Simulation summary

Ba2In3Ge in Cm by r2SCAN meta-GGA => shortest In–Ge distance 2.87 Å, dNN(In–In) 2.90 Å, shortest Ba–In distance 3.48 Å, shortest Ba–Ge distance 3.49 Å
Cs2GaCrF6 in Fm-3m by r2SCAN+U => shortest Cr–F distance 1.93 Å, shortest Ga–F distance 2.55 Å, shortest Cs–F distance 3.18 Å
thallium magnesium scandium telluride TlMgScTe3 in P2_1/m by r2SCAN+rVV10 => shortest Mg–Te distance 2.72 Å, shortest Sc–Te distance 2.88 Å, shortest Tl–Te distance 3.38 Å
lithium neptunium arsenide Li3NpAs2 in P-3m1 by r2SCAN meta-GGA => shortest Li–As distance 2.56 Å, dNN(Li–Li) 2.66 Å, shortest Np–As distance 3.03 Å
intermetallic TmAgSn in P6_3mc by r2SCAN meta-GGA => shortest Ag–Sn distance 2.79 Å, shortest Tm–Ag distance 2.99 Å
intermetallic Ca6Pd5Ag in Cmmm by r2SCAN meta-GGA => shortest Ca–Pd distance 3.01 Å, shortest Ca–Ag distance 3.10 Å
C3H8N2O in P2_1/c by r2SCAN+rVV10 => shortest H–N distance 1.01 Å, shortest C–H distance 1.09 Å, shortest C–O distance 1.26 Å
Y4NiMn3O12 in P-1 by r2SCAN+U => shortest Mn–O distance 1.90 Å, shortest Ni–O distance 2.02 Å, shortest Y–O distance 2.23 Å
sodium silver uranium selenide Na2AgU2Se6 in C2/m by r2SCAN+rVV10 => shortest U–Se distance 2.77 Å, shortest Ag–Se distance 2.87 Å, shortest Na–Se distance 2.97 Å
barium indium uranium sulfide Ba2InUS6 in P2_1/c by r2SCAN+rVV10 => shortest In–S distance 2.59 Å, shortest U–S distance 2.59 Å, shortest Ba–S distance 3.16 Å
SnAs2O7 in P2_1/c by r2SCAN meta-GGA => shortest As–O distance 1.66 Å, shortest Sn–O distance 2.03 Å
Sc5Ru4Hg in P4/mmm by r2SCAN meta-GGA => shortest Sc–Ru distance 2.70 Å, shortest Sc–Hg distance 3.07 Å
Fe6Mn2CaSr7O24 in Amm2 by r2SCAN+U => shortest Fe–O distance 1.90 Å, shortest Mn–O distance 1.91 Å, shortest Ca–O distance 2.48 Å, shortest Sr–O distance 2.58 Å
ScMgMo in P4/nmm by r2SCAN meta-GGA => dNN(Mo–Mo) 2.66 Å, shortest Sc–Mo distance 2.89 Å, dNN(Mg–Mg) 3.11 Å
NiGa5 in I4/mcm by r2SCAN meta-GGA => shortest Ni–Ga distance 2.40 Å
LaAcAs2O8 in I-4m2 by r2SCAN meta-GGA => shortest As–O distance 1.69 Å, shortest La–O distance 2.49 Å, shortest Ac–O distance 2.52 Å
intermetallic TiPd3Au4 in Immm by r2SCAN meta-GGA => shortest Ti–Pd distance 2.72 Å, shortest Pd–Au distance 2.75 Å, dNN(Au–Au) 2.81 Å
Sc8SiTe3 in Pm by r2SCAN meta-GGA => shortest Sc–Si distance 2.74 Å, shortest Sc–Te distance 2.84 Å
gold indium bismuth antimonide Au4InBiSb2 in I4/mmm by r2SCAN meta-GGA => shortest Au–In distance 2.78 Å, shortest Au–Bi distance 2.87 Å, shortest Au–Sb distance 2.87 Å
PtAu5Zn8 in I-4 by r2SCAN meta-GGA => shortest Pt–Zn distance 2.55 Å, shortest Au–Zn distance 2.58 Å
intermetallic BaMg3Zn2 in P6/mmm by r2SCAN meta-GGA => shortest Mg–Zn distance 2.86 Å, shortest Ba–Zn distance 3.44 Å
rubidium lithium dysprosium bromide Rb2LiDyBr6 in Fm-3m by r2SCAN+rVV10 => shortest Li–Br distance 2.67 Å, shortest Dy–Br distance 2.76 Å, shortest Rb–Br distance 3.84 Å
Na3NdB2O6 in P2_1/c by r2SCAN meta-GGA => shortest B–O distance 1.36 Å, shortest Na–O distance 2.23 Å, shortest Nd–O distance 2.38 Å
potassium cobalt oxide K6Co2O7 in P2_1/c by r2SCAN+U => shortest Co–O distance 1.77 Å, shortest K–O distance 2.61 Å
Cr4GeAsN2 in P-6m2 by r2SCAN meta-GGA => shortest Cr–N distance 2.00 Å, shortest Cr–As distance 2.51 Å, shortest Cr–Ge distance 2.67 Å
calcium cobalt oxide Ca3CoO6 in C2 by r2SCAN+U => shortest Co–O distance 1.76 Å, shortest Ca–O distance 2.30 Å
strontium platinum sulfide SrPtS3 in Pnma by r2SCAN meta-GGA => shortest Pt–S distance 2.39 Å, shortest Sr–S distance 2.99 Å
rubidium copper mercury fluoride Rb4Cu3HgF12 in Im-3m by r2SCAN meta-GGA => shortest Cu–F distance 1.92 Å, shortest Hg–F distance 2.27 Å, shortest Rb–F distance 2.96 Å
nickel manganese sulfide Ni2MnS4 in Imma by r2SCAN meta-GGA => shortest Ni–S distance 2.18 Å, shortest Mn–S distance 2.36 Å
TiK2O2S in C2/c by r2SCAN meta-GGA => shortest Ti–O distance 1.88 Å, shortest Ti–S distance 2.29 Å, shortest K–O distance 2.77 Å
intermetallic La2Ag3Zn in Cm by r2SCAN meta-GGA => shortest Ag–Zn distance 2.70 Å, dNN(Ag–Ag) 2.81 Å, shortest La–Ag distance 3.20 Å
intermetallic Ba2NiPt4Sn3 in P-4m2 by r2SCAN meta-GGA => shortest Ni–Pt distance 2.66 Å, shortest Pt–Sn distance 2.66 Å, shortest Ba–Ni distance 3.50 Å